Calculated properties

* DyGaAl [P63/mmc]: DFT-r2SCAN bulk elastic modulus 76 GPa
* Li7Mn4As6 [Pmm2]: DFT-r2SCAN bulk elastic modulus 46 GPa